## Fe₄Co₄BeAl₃Si₄ [P-43m, No. 215], spin-orbit: if heavy
r2SCAN results
r2SCAN resistivity of a square wire of width 8 nm at 300 K, including any spin-orbit correction: 31.2 micro-ohm cm

## titanium aluminum oxide (Ti₂AlO) [P6₃/mmc, No. 194], spin-orbit: if heavy
r2SCAN results
r2SCAN resistivity of a square wire of width 8 nm at 300 K, including any spin-orbit correction: 61.0 micro-ohm cm

## zirconium titanium nitride (ZrTiN) [Pmmn, No. 59]
r2SCAN results
r2SCAN resistivity of a square wire of width 8 nm at 300 K, including any spin-orbit correction: 36.7 micro-ohm cm
electron momentum relaxation time at 300 K (Drude model): 7.9 fs
electrical resistivity due to phonon scattering at 77 K in the Ziman approximation, using r2SCAN with any correction for spin-orbit interaction: 4.93 micro-ohm cm
intraband plasma energy at the r2SCAN level: 3.90 eV
phonon-limited TCR at 300 K (r2SCAN, including any SOC correction): 0.399 % per K
resistivity anisotropy ρ_max/ρ_min (r2SCAN, with any spin-orbit correction): 2.23

## Ti2CO [R-3m], spin-orbit: if heavy
r2SCAN results
r2SCAN resistivity of a square wire of width 8 nm at 300 K, including any spin-orbit correction: 19.2 micro-ohm cm

## manganese gallium silicide (MnGaSi) [I4/mmm, No. 139]
r2SCAN results
r2SCAN resistivity of a square wire of width 8 nm at 300 K, including any spin-orbit correction: 43.5 micro-ohm cm
r2SCAN Drude scattering time τ of electrons at 300 K, including any SOC correction: 12.5 fs
electrical resistivity due to phonon scattering at 77 K in the Ziman approximation, using r2SCAN with any correction for spin-orbit interaction: 4.81 micro-ohm cm
plasma frequency (r2SCAN, with any SOC correction): 3.19 eV
temperature coefficient of the phonon-limited resistivity at 300 K: 0.384 % per K
resistivity anisotropy ρ_max/ρ_min (r2SCAN, with any spin-orbit correction): 6.50

## L12 Cu₃Zn, spin-orbit: if heavy
r2SCAN results
r2SCAN resistivity of a square wire of width 8 nm at 300 K, including any spin-orbit correction: 11.4 micro-ohm cm

## yttrium gallium selenide (Y₄GaSe₃) [Cmcm, No. 63], spin-orbit: if heavy
r2SCAN results
r2SCAN resistivity of a square wire of width 8 nm at 300 K, including any spin-orbit correction: 54.1 micro-ohm cm

## trinickel silicide (Ni₃Si) [Pm-3m, No. 221], spin-orbit: if heavy
r2SCAN results
r2SCAN resistivity of a square wire of width 8 nm at 300 K, including any spin-orbit correction: 61.6 micro-ohm cm

## Cs2Cl [R-3m], spin-orbit: if heavy
r2SCAN results
r2SCAN resistivity of a square wire of width 8 nm at 300 K, including any spin-orbit correction: 37.8 micro-ohm cm

## NbCuGaAl [Pmmm], spin-orbit: if heavy
r2SCAN results
r2SCAN resistivity of a square wire of width 8 nm at 300 K, including any spin-orbit correction: 28.7 micro-ohm cm

## Sc3SiB5 [P-62m], spin-orbit: if heavy
r2SCAN results
r2SCAN resistivity of a square wire of width 8 nm at 300 K, including any spin-orbit correction: 21.0 micro-ohm cm

## sodium palladium hydride (Na₂PdH₂) [I4/mmm, No. 139], spin-orbit: if heavy
r2SCAN results
r2SCAN resistivity of a square wire of width 8 nm at 300 K, including any spin-orbit correction: 65.1 micro-ohm cm

## Sc12C5S7 [P-31m], spin-orbit: if heavy
r2SCAN results
r2SCAN resistivity of a square wire of width 8 nm at 300 K, including any spin-orbit correction: 40.7 micro-ohm cm

## Rh₃Zn₂Al intermetallic [Cmmm, No. 65], spin-orbit: if heavy
r2SCAN results
r2SCAN resistivity of a square wire of width 8 nm at 300 K, including any spin-orbit correction: 14.3 micro-ohm cm

## magnesium gallium nitride (Mg₃GaN) [Pm-3m, No. 221], spin-orbit: if heavy
r2SCAN results
r2SCAN resistivity of a square wire of width 8 nm at 300 K, including any spin-orbit correction: 29.3 micro-ohm cm

## Sc₃As₂Se [Immm, No. 71]
r2SCAN results
r2SCAN resistivity of a square wire of width 8 nm at 300 K, including any spin-orbit correction: 29.9 micro-ohm cm
r2SCAN Drude scattering time τ of electrons at 300 K, including any SOC correction: 17.0 fs
electrical resistivity due to phonon scattering at 77 K in the Ziman approximation, using r2SCAN with any correction for spin-orbit interaction: 1.80 micro-ohm cm
plasma frequency (r2SCAN, with any SOC correction): 4.13 eV
phonon-limited TCR at 300 K (r2SCAN, including any SOC correction): 0.383 % per K
resistivity anisotropy ρ_max/ρ_min (r2SCAN, with any spin-orbit correction): 1.07